First-principles data

| Compound | Symmetry | System | Theory | Remark | Calculated band gap [eV] | observed |
|---|---|---|---|---|---|---|
| Al₂B₃N₅ | Imm2 | at 6 GPa | HSE06 | - | 4.47 | - |
| PNO | Cc | - | LDA | - | 4.99 | - |
| CsYZnSe₃ | Cmcm | - | HSE06 | - | 3.13 | band gap 2.41 eV (orthorhombic, single crystal, (010) face) |
| Pd₂Si₃ | P6₃/mmc | +1.2% uniaxial strain along [0001] | r2SCAN+rVV10 | - | 0.00 | - |
| In2Al4P3Sb3 | P3m1 | - | B1WC | - | 0.41 | - |
| V₂MoRh | P4/mmm | - | HSE06 | - | 0.00 | - |
| Fe₂Co | I4/mmm | at 16 GPa | r2SCAN | - | 0.00 | - |
| Pb₂Hg₄Se₃S₃ | P1 | - | DD-r2SCANH | - | 1.93 | - |
| BaRuAsO₆ | P312 | - | PBEsol | not the ground state | 0.00 | - |
| Mg6Ga3Si2Ge | C2 | -0.8% biaxial strain in the (001) plane | HSE06 | - | 0.00 | - |
| Pd₄AuSn | C2/m | +1.5% uniaxial strain along [001], other dimensions held | HSEsol | - | 0.00 | - |
| LaAgCuZn3 | Amm2 | - | HSE06 | - | 0.00 | - |